DFT results

We ran DFT (r2SCAN) on a neutral silver-on-rubidium antisite defect (site 2 of 2) in Rb4AgFeF8 (C2/m) (28-atom host supercell) (remark: not the ground state; doubtful: the moment doesn't fit the electron count, so bands are partly filled on this k-mesh) and found that its M_tot per cell is 9.809 μ_B and its maximum site-projected spin moment is 3.935 μ_B.
When a (11-20)-oriented surface of InAlNSb (P3m1) (5.8 Å thin film) is calculated with DFT (PBEsol) (remark: doubtful), the N(E) within ~0.2 eV of EF is 0.097 states/eV per atom.
When Ba2TiNbO6 (P4/mmm) is calculated with DFT (PBE), the a-axis length is 4.080 Å and the unit-cell parameter c is 8.162 Å.
We ran SevenNet-0 (machine-learned potential) on a (1 0 0)-oriented surface of pyrite-type PdSe2 (12.6 Å thin film) and found that its specific surface energy is 0.0 J m-2.